First-principles data

clean monoclinic HfO2(-111) surface, band of the C-H stretch of CH3 bonded to N (the higher in wavenumber of 2 such; one mode per cell) at the reacting site after the step SiMe2(NMe2)2 → SiMe2(NMe2)* + NMe2*, 1.3 nm² cell by rev-vdW-DF2 (remark: the product may have lower forms) => mean length of the bonds involved in the stretch 1.096 Å
α-cristobalite SiO2(101) with 4.9 single silanols per nm², band of the antisymmetric N-C stretch of CH2 bonded to C and N (mixed with the rock of CH3 bonded to C; one mode per cell) at the reacting site after the step O-H* + SiMe3(NEt2) → O-SiMe2(NEt2)* + CH4, 1.6 nm² cell by GGA-PBEsol (remark: the product may have lower forms) => mean length of the bonds involved in the stretch 1.480 Å
pristine Mo(110), band of the symmetric Mo-C stretch of CH3 bonded to three Mo (mixed with the rock of CH3 bonded to three Mo; one mode per cell) at the reacting site after the step GaMe3 → GaMe2* + Me*, 1.1 nm² cell by GGA-PBEsol (remark: the product may have lower forms) => mean length of the bonds involved in the stretch 2.313 Å
amorphous InGaZnO4 with 6.9 OH per nm², band of the Ga-O stretch of OH bonded to Ga (the higher in wavenumber of 2 such; one mode per cell) at the reacting site after the step O-ZrCl3* + H2O → O-ZrCl2(OH)* + HCl (earlier: ZrCl4 binds at O-H and loses Cl as HCl), 1.2 nm² cell by rev-vdW-DF2 (remark: one small patch, and a learned potential made the glass; other bonds also changed, which the equation doesn't show; the product may have lower forms) => mean length of the bonds involved in the stretch 1.804 Å
Si(100)-(2×1)-H phase with all dimers doubly occupied as H–Si–Si–H, band of the symmetric C-H stretch of CH2 bonded to C and N (3 modes per cell) at the reacting site after the step Si-H* + Hf(NEt2)4 → Si-Hf(NEt2)3* + HNEt2, 1.2 nm² cell by rev-vdW-DF2 (remark: the product may have lower forms) => mean length of the bonds involved in the stretch 1.113 Å
TiN(111) with a full layer of O on the sites of the next N layer and H on one O in three, band of the O-H stretch of hydrogen-bonded OH bonded to three Ti (the higher in wavenumber of 2 such; one mode per cell) at the reacting site after the step O-H* + MoO2Cl2 → O-MoO2Cl* + HCl, 0.9 nm² cell by rev-vdW-DF2 (remark: an idealized termination; the product may have lower forms) => mean length of the bonds involved in the stretch 0.989 Å
pristine Ru(0001), band of the C-C stretch of CH bonded to two C and Ru (mixed with the bend of CH bonded to two C and two Ru; the 2nd highest in wavenumber of 4 such; one mode per cell) at the reacting site after the step RuCp2 → C10H9Ru* + H* (RuCp2 dissociates at a C-H bond of a ring), 1.0 nm² cell by rev-vdW-DF2 (remark: the product may have lower forms) => mean length of the bonds involved in the stretch 1.439 Å
amorphous Si3N4 with 4.3 NH2/nm² and 4.3 NH/nm², band of the symmetric N-H stretch of NH2 bonded to Si (2 modes per cell) at the reacting site before the step N-H* + SiMe3(NMe2) → N-SiMe3* + HNMe2, 1.2 nm² cell by GGA-PBEsol (remark: one small patch, and a learned potential made the glass) => mean length of the bonds involved in the stretch 1.024 Å